Calculations on a free-standing slab model of the anatase (I41/amd) TiO2 (112) surface containing 6 cation layers (HF uptake: 3 per 29 Å² per face) with LDA on r²SCAN+rVV10 geometries (remark: not checked against measurements; these methods wrongly put other TiO2 phases below rutile) yield a total energy minus the energies of bulk rutile (P42/mnm) and isolated HF at 0 K of -430.9 meV per cation and a bulk energy of the corresponding polymorph with respect to rutile (P42/mnm) of -35.8 meV per cation.